First-principles data

With r2SCAN meta-GGA, we obtain for tetragonal Rb2SnH5F [I4mm, tetragonal] a reciprocal of the direction-averaged inverse hole effective mass of 1.106 m₀, a G_Hill of 7.41 GPa, an E_VRH of 19.22 GPa, an elastic stiffness c11 of 28.11 GPa and an elastic stiffness c12 of 10.82 GPa.

With GLLB-SC, we obtain for trigonal In4Ga2Se5S [P3m1, trigonal] (at p = 8 GPa) a reciprocal of the direction-averaged inverse hole effective mass of 0.288 m₀.

With r2SCAN meta-GGA, we obtain for rhombohedral Mg4SnSe5 (magnesium tin selenide) [R-3m, rhombohedral] (+3.38% shear, axes [0001] and [11-20]) a reciprocal of the direction-averaged inverse hole effective mass of 0.629 m₀, an energy relative to the unstrained structure of 3.343 meV/atom and a shear stress of 1.449 GPa.

Calculations on monoclinic NaTlBr2Cl2 [Cm, monoclinic] with r²SCAN+D3(BJ) (remark: doubtful) yield a reciprocal of the direction-averaged inverse hole effective mass of 1.511 m₀.

With GGA-PBEsol, we obtain for orthorhombic Fr3KBr4 (francium potassium bromide) [Cmmm, orthorhombic] (uniaxial [010] strain of -3%) (remark: doubtful) a reciprocal of the direction-averaged inverse hole effective mass of 1.017 m₀.

With r2SCAN meta-GGA, we obtain for cubic bismuth stannate (biaxially strained by +2% in the (110) plane) (remark: doubtful) a reciprocal of the direction-averaged inverse hole effective mass of 3.095 m₀.

Calculations on cubic intermetallic NaSrHgBi [F-43m, cubic] (under biaxial strain of -4.5% in the (001) plane, other dimensions fixed) with r2SCAN meta-GGA (remark: doubtful) yield a reciprocal of the direction-averaged inverse hole effective mass of 0.243 m₀.

With TASK, we obtain for C4H21NO6 [P21/m] (at 2 GPa) (remark: doubtful) a reciprocal of the direction-averaged inverse hole effective mass of 4.501 m₀.